formula; case; theory; remark; result
amorphous ternary oxide containing indium and zinc in a mole ratio of 1 to 5; "Zn atom (with a share of the trapped electrons; neighbours O at 1.92, 1.94 and 1.98 Å; nearest metal Zn at 2.69 Å; 2.18 Å from the defect) at an O vacancy (charge 0; the missing O was bonded to 3 In and 2 Zn; nearest metals In at 1.5 Å, Zn at 2.2 Å, Zn at 2.3 Å, In at 2.6 Å and In at 2.6 Å)"; HSE06 ΔSCF on r2SCAN geometries; "not checked against measurements; a learned potential made the glass"; Zn 2p BE shift vs. mean Zn BE of the defect-free film -0.32 eV
amorphous form of InGaZnO4; "Zn atom (with a share of the trapped electrons; neighbours O at 2.05, 2.16, 2.17 and 2.24 Å; nearest metal Ga at 2.58 Å; 1.93 Å from the defect) at an O vacancy (charge 0; the missing O was bonded to 2 Ga and 1 Zn; nearest metals Ga at 1.3 Å, Zn at 1.9 Å, Ga at 2.5 Å, Ga at 3.1 Å and Zn at 3.4 Å)"; r2SCAN ΔSCF; "not checked against measurements; a learned potential made the glass"; Zn 2p BE shift vs. mean Zn BE of the defect-free film -0.44 eV
amorphous ternary oxide containing indium and zinc in a mole ratio of 1 to 2; "Zn atom (with a share of the trapped electrons; neighbours O at 1.96, 2.06 and 2.07 Å; nearest metal In at 2.62 Å; 2.63 Å from the defect) at interstitial H (charge -1; as a hydroxyl; nearest metals Zn at 2.3 Å, Zn at 2.6 Å, Zn at 2.6 Å, Zn at 2.6 Å and Zn at 2.7 Å)"; r2SCAN ΔSCF; "not checked against measurements; a learned potential made the glass; it may ionize in a larger cell; metals trap two of the electrons, and in HSE06 such forms are almost never as stable as charge +1; without the cell's charged background, about 0.2 eV higher per unit of positive charge"; Zn 2p BE shift vs. mean Zn BE of the defect-free film -0.03 eV
amorphous In-Ga-Zn-O (In:Ga:Zn = 2:1:2); "Zn atom (with a share of the trapped electrons; neighbours O at 1.98 and 2.07 Å; nearest metal Zn at 2.41 Å; 2.55 Å from the defect) at an O vacancy holding one H (charge -1; as H on metal; the missing O was bonded to 2 In and 2 Zn; nearest metals In at 2.2 Å, In at 2.2 Å, Zn at 2.5 Å, Zn at 2.9 Å and Zn at 3.0 Å)"; r2SCAN ΔSCF; "not checked against measurements; a learned potential made the glass; it may ionize in a larger cell; metals trap two of the electrons, and in HSE06 such forms are almost never as stable as charge +1; includes a lasting rearrangement of the glass; without the cell's charged background, about 0.2 eV higher per unit of positive charge"; Zn 2p BE shift vs. mean Zn BE of the defect-free film 0.23 eV
amorphous In-Ga-Zn oxide (In:Ga:Zn = 3:1:2); "Zn atom (neighbours O at 1.89, 2.03 and 2.08 Å; H at 1.63 Å; nearest metal Ga at 2.99 Å; 1.63 Å from the defect) at an O vacancy holding two H (charge 0; as two H on metals; the missing O was bonded to 1 In, 1 Ga and 2 Zn; nearest metals Zn at 1.9 Å, Ga at 1.9 Å, Zn at 2.2 Å, In at 2.8 Å and Ga at 3.4 Å)"; r2SCAN ΔSCF; "not checked against measurements; a learned potential made the glass"; Zn 2p BE shift vs. mean Zn BE of the defect-free film -0.05 eV
amorphous In-Ga-Zn-O (In:Ga:Zn = 4:1:1); "Zn atom (neighbours O at 1.92, 2.07, 2.10 and 2.22 Å; H at 1.76 Å; nearest metal In at 2.78 Å; 1.64 Å from the defect) at an O vacancy holding one H (charge -1; as H on metal; the missing O was bonded to 3 In and 1 Zn; nearest metals Zn at 1.6 Å, In at 2.1 Å, In at 2.2 Å, In at 3.6 Å and In at 3.7 Å)"; r2SCAN ΔSCF; "not checked against measurements; a learned potential made the glass; it may ionize in a larger cell; metals trap two of the electrons, and in HSE06 such forms are almost never as stable as charge +1; includes a lasting rearrangement of the glass; without the cell's charged background, about 0.2 eV higher per unit of positive charge"; Zn 2p BE shift vs. mean Zn BE of the defect-free film 0.53 eV
amorphous In-Zn oxide (In:Zn = 1:1); "Zn atom (neighbours O at 1.95, 1.96, 2.05 and 2.18 Å; H at 1.83 Å; nearest metal Zn at 2.76 Å; 1.83 Å from the defect) at an O vacancy holding one H (charge -1; as H on metal; the missing O was bonded to 3 In and 1 Zn; nearest metals In at 1.7 Å, In at 2.3 Å, In at 2.5 Å, In at 2.5 Å and Zn at 3.5 Å)"; r2SCAN ΔSCF; "not checked against measurements; a learned potential made the glass; it may ionize in a larger cell; metals trap two of the electrons, and in HSE06 such forms are almost never as stable as charge +1; without the cell's charged background, about 0.2 eV higher per unit of positive charge"; Zn 2p BE shift vs. mean Zn BE of the defect-free film -0.22 eV
amorphous ternary oxide containing gallium and zinc in a mole ratio of 1 to 5; "Zn atom (with a share of the trapped electrons; neighbours O at 1.95, 2.08 and 2.09 Å; nearest metal Zn at 2.49 Å; 1.3 Å from the defect) at an O vacancy (charge 0; the missing O was bonded to 1 Ga and 3 Zn; nearest metals Zn at 1.3 Å, Zn at 1.6 Å, Zn at 1.8 Å, Ga at 2.3 Å and Zn at 3.3 Å)"; r2SCAN ΔSCF; "not checked against measurements; a learned potential made the glass"; Zn 2p BE shift vs. mean Zn BE of the defect-free film 0.34 eV
amorphous ternary oxide containing indium and zinc in a mole ratio of 1 to 3; "Zn atom (neighbours O at 1.95, 1.97, 2.03 and 2.04 Å; nearest metal Zn at 2.87 Å), no defects, quench #1"; LAK ΔSCF on r2SCAN geometries; "not checked against measurements; a learned potential made the glass"; Zn 2p BE shift vs. mean Zn BE of the defect-free film 0.15 eV
amorphous In-Ga-Zn-O (In:Ga:Zn = 1:2:1); "Zn atom (with a share of the trapped electrons; neighbours O at 1.97, 2.02 and 2.22 Å; nearest metal Ga at 2.44 Å; 2.02 Å from the defect) at an O vacancy holding one H (charge -1; as H on metal; the missing O was bonded to 3 Ga; nearest metals Ga at 1.4 Å, Zn at 2.0 Å, Ga at 2.3 Å, Zn at 3.0 Å and Ga at 3.2 Å)"; LAK ΔSCF on r2SCAN geometries; "not checked against measurements; a learned potential made the glass; metals trap two of the electrons, and in HSE06 such forms are almost never as stable as charge +1; without the cell's charged background, about 0.2 eV higher per unit of positive charge"; Zn 2p BE shift vs. mean Zn BE of the defect-free film 0.08 eV
bilayer of a-HfO2 on top of a-InGaZnO4; "Zn atom (bonded to 5 O at 1.96 to 2.17 Å; 4.5 Å into the amorphous InGaZnO4 from the interface) in a stack"; r2SCAN ΔSCF on HSE06 geometries; "atoms' shifts narrowly missed their lab check; one small model of the interface"; Zn 2p core-level shift with respect to the mean binding energy in the a-InGaZnO4 interior -0.48 eV
amorphous In-Ga-Zn-O (In:Ga:Zn = 1:3:2); "Zn atom (neighbours O at 2.00, 2.00, 2.04, 2.13 and 2.31 Å; nearest metal Ga at 2.92 Å), no defects, quench #1"; r2SCAN ΔSCF; "not checked against measurements; a learned potential made the glass"; Zn 2p BE shift vs. mean Zn BE of the defect-free film 0.01 eV
bilayer of a-HfO2 on top of a-In3GaZn2O8; "Zn atom (bonded to 3 O at 1.85 to 1.93 Å; 2.9 Å from the defect's centre; 1.5 Å into the amorphous In3GaZn2O8 from the interface) at an O vacancy with added H (charge +3; 0.3 Å into the amorphous HfO2 from the interface) in a stack"; PBEsol ΔSCF on HSE06 geometries; "atoms' shifts narrowly missed their lab check; one small model of the interface; includes a wider rearrangement of the stack; atoms move off their sites; the passivant doesn't stay bonded at the defect"; "EB − ⟨EB⟩ for Zn 2p (average taken inside the amorphous In3GaZn2O8 without the defect) 1.25 eV; Zn 2p ΔBE (initial-state part, ref. mean BE inside a-In3GaZn2O8 without the defect) 1.48 eV; Zn 2p CLS, screening part (ref. mean line inside defect-free a-In3GaZn2O8) -0.23 eV"
amorphous In-Ga-Zn-O (In:Ga:Zn = 1:1:4); "Zn atom (neighbours O at 1.93, 1.93 and 2.03 Å; H at 1.66 Å; nearest metal Zn at 2.92 Å; 1.66 Å from the defect) at an O vacancy holding two H (charge 0; as two H on metals; the missing O was bonded to 4 Zn; nearest metals Zn at 1.9 Å, Zn at 2.0 Å, Zn at 2.1 Å, Zn at 2.1 Å and Zn at 3.7 Å)"; HSE06 ΔSCF on r2SCAN geometries; "not checked against measurements; a learned potential made the glass; includes a lasting rearrangement of the glass"; Zn 2p BE shift vs. mean Zn BE of the defect-free film -0.04 eV
amorphous ternary oxide containing gallium and zinc in a mole ratio of 1 to 1; "Zn atom (with a share of the trapped electrons; neighbours O at 1.96, 2.01 and 2.21 Å; nearest metal Ga at 2.38 Å; 1.82 Å from the defect) at an O vacancy holding one H (charge -1; as H on metal; the missing O was bonded to 2 Ga and 2 Zn; nearest metals Ga at 1.3 Å, Zn at 1.8 Å, Zn at 2.1 Å, Zn at 3.2 Å and Zn at 3.4 Å)"; r2SCAN ΔSCF; "not checked against measurements; a learned potential made the glass; metals trap two of the electrons, and in HSE06 such forms are almost never as stable as charge +1; without the cell's charged background, about 0.2 eV higher per unit of positive charge"; Zn 2p BE shift vs. mean Zn BE of the defect-free film -0.48 eV
bilayer of a-Al2O3 on top of a-In3GaZn2O8; "Zn atom (bonded to 4 O at 1.92 to 2.09 Å; 2.3 Å from the defect's centre; 1.9 Å into the amorphous In3GaZn2O8 from the interface) at an O vacancy with added 2 H (charge +3; spin moment 1 μB; 1.9 Å into the amorphous In3GaZn2O8 from the interface) in a stack"; r2SCAN ΔSCF on HSE06 geometries; "atoms' shifts narrowly missed their lab check; one small model of the interface; the mean of any spin-split line; includes a wider rearrangement of the stack; the passivant doesn't stay bonded at the defect"; EB − ⟨EB⟩ for Zn 2p (average taken inside the amorphous In3GaZn2O8 without the defect) 1.01 eV